DFT results

When Sr5Mn2SbO10 in I4/mmm is calculated with r²SCAN, the net magnetic moment μ is 0.39 μB per atom.
We ran r²SCAN on tetragonal SnSi4C5 in No. 119 ([100]–[001] shear strain: +5.4%) (remark: doubtful) and found that its hole conductivity effective mass (directional harmonic mean) is 0.671 m0.
When LaYSc2O6 in R32 is calculated with PBE, the m_e* is 0.90 m0.
When hexagonal MoP in No. 194 is calculated with LAK, the formation energy from the elements is -0.57 eV atom⁻¹.
We ran BLYP+D3 on rhombohedral Mg2Cd2Zn3O7 in No. 160 (biaxially strained by -1.2% in the (0001) plane) and found that its energy relative to the unstrained structure is 2.277 meV/atom and its mean in-plane stress (negative in compression) is -2.081 GPa.
When orthorhombic AlMo in No. 65 (in the unit cell of TiMo) is calculated with LDA (remark: doubtful), the DOS within ~0.2 eV of E_F is 0.670 states/eV per atom.
When rhombohedral H2HfTeO6 in No. 148 is calculated with PBE, the softest optical mode frequency at q = 0 (negative if unstable) is -1367 cm^-1.
When a 2D slab of HfSnS2Se2 (+3% in-plane biaxial strain) is calculated with HSE06, the ionization energy is 6.55 eV.
We ran r²SCAN on cubic KCuH3 in No. 221 and found that its softest optical mode frequency at q = 0 (negative if unstable) is 193.8 cm^-1.
We ran LDA on diamond cubic Si and found that its compression modulus is 97 GPa. Experimentally, it has a bulk modulus of 102 GPa (diamond structure, single crystal).
We ran PBE on monoclinic Hf3Zr2S10 in No. 12 ([010] axis strained by +2%, remaining dimensions unchanged) (remark: doubtful) and found that its m_e* is 0.61 m0.
We ran PBE on trigonal InAl2P2As in No. 156 and found that its formation energy from the elements is -0.42 eV atom⁻¹.
When orthorhombic SnGe2SeTe2 in No. 44 is calculated with PBE, the lattice parameter along the a axis is 4.217 angstrom, the lattice constant b is 6.083 angstrom, the unit-cell parameter c is 13.27 angstrom, the calculated density is 5.835 g/cc, the average nearest-neighbour interatomic distance is 2.830 angstrom and the distance from germanium to the closest atom in its first coordination shell is 2.820 angstrom.
When monoclinic GaGeSiO6 in No. 3 (biaxially strained by -0.75% in the (010) plane) is calculated with MACE-MPA-0 (machine-learned potential), the V/N is 16.6 Å^3/atom.
We ran PBE+U on triclinic Sr6V5O15 in No. 1 and found that its formation energy from the elements is -2.89 eV atom⁻¹.
We ran PBE on tetragonal PbAl2SnO6 in No. 123 (remark: without LO-TO splitting) and found that its highest phonon wavenumber at q = 0 (without LO–TO splitting) is 797 cm^-1.